First-principles data

crystal  system  functional  remark  result
polar Pca2₁ phase of HfO2 with 6.25 cat.% Y and compensating vacancies on 1.56% of O sites  Hf30Y2O63 SQS (one configuration), (111) film strained biaxially by -1%, collective polarization reversal with role reversal of polar and spacer layers  r²SCAN+rVV10  this method missed its lab check; real films switch at far lower fields  intrinsic coercive field from the path's steepest slope (forward) 14.6 MV/cm; intrinsic coercive field from the path's steepest slope (backward) 11.7 MV/cm
aqueous-phase HF2⁻ attack cleaving the Ta–N linkage of the TaO(OH)2-NHTaO(OH)2 cluster representing an oxidized tantalum nitride surface  3 additional explicit waters, etchant concentration 1 mol/L, via initial coordination of the entering group to the metal  LC-ωPBE-D3(BJ)/SMD//B3LYP-D4  this method missed its lab check; includes the metal's uptake of water; the metal may hold too few waters; forms with a further bridge, which can be much lower, were left out  Gibbs energy of the product complex relative to the separated reactants (25 °C) -246.8 kJ/mol
the reaction acac* + HCOOH* → Hacac* + HCOO* on Ir(100)  Hacac: acetylacetone (enol), acac: acetylacetonate  r²SCAN+rVV10//rev-vdW-DF2  not checked against measurements  reaction energy (each species adsorbed separately) -0.76 eV
hydroxylated α-Al2O3(0001), with 15.3 bridging OH per nm²  C atom (in a molecule with no bond to the surface; bonded to 2 H and 2 C; one of 2 alike) of intact adsorbed butanal, coverage 0.73 per nm²  r²SCAN ΔSCF on r²SCAN+rVV10 geometries  not checked against measurements  core-level C 1s binding-energy shift (relative to C bonded to 2 H and 2 C in gaseous butanal, a mean over 2 such atoms) -1.10 eV; initial-state part of the C 1s shift (relative to C bonded to 2 H and 2 C in gaseous butanal, a mean over 2 such atoms) -0.22 eV; final-state (screening) part of the C 1s shift (relative to C bonded to 2 H and 2 C in gaseous butanal, a mean over 2 such atoms) -0.88 eV
amorphous mixed oxide of indium, gallium and zinc in the atomic proportions 2:3:1  In atom (bonded to 4 O; to 5 O without the defect; 2.87 Å from the defect) at an O vacancy (charge +2; the missing O was bonded to 2 In and 2 Ga; nearest metals Ga at 2.4 Å, In at 2.5 Å, Ga at 2.6 Å, In at 2.9 Å and In at 3.6 Å)  DFT-r2SCAN  such values missed their lab check, which had only other elements; a learned potential made the glass  quadrupole coupling C_Q of ¹¹⁵In 309 MHz; field-gradient asymmetry η 0.61
clean Ru(0001)  F atom (bonded to 3 Ru of the surface; one of 3 alike) of reacted ClF3 (split into Cl (on Ru) and 3 × F (on Ru)), coverage = 0.99/nm2  PBEsol ΔSCF on r²SCAN+rVV10 geometries  not checked against measurements; other products may be lower  core-level F 1s binding-energy shift (relative to F bonded to Cl in gaseous ClF3, a mean over 3 such atoms, after adding the adsorbate-free surface's work function) -4.66 eV
Si0.5Ge0.5(100), with OH on each dimer's Si and H on its Ge, on alternate sides of the row  reaction O-H* + AlMe3 → O-AlMe2* + CH4 (first ligand exchange), 1.22 nm² cell  r²SCAN+rVV10  one random arrangement of the alloy  zero-point correction to the activation barrier (from the adsorbed state) -0.11 eV; zero-point correction to the transition-state energy (relative to the separated reactants) -0.01 eV; zero-point correction to the adsorption energy before reaction 0.10 eV; zero-point correction to the reaction energy (from the separated reactants to the separated products) 0.07 eV
rhombohedral (R3m) InGaZnO4 in which 4% of the Zn is replaced by Sb ([Sb] = 4.9×10²⁰ cm⁻³)  non-SOC calculation, crystal with distinct Ga and Zn layers, ordered array of charge-neutral dopants, local symmetry C_s, undoped lattice constants from r2SCAN  LAK on r²SCAN geometries  not checked against measurements  Fermi level above the conduction band edge (undoped host with as many electrons in jellium) 0.763 eV